Computed values

Ni2RhTi (I4/mmm) by MACE-MPA-0 (machine-learned potential) → bulk modulus 206 GPa
InPdHf (Cmcm) by DFT (PBEsol) → bulk modulus 133 GPa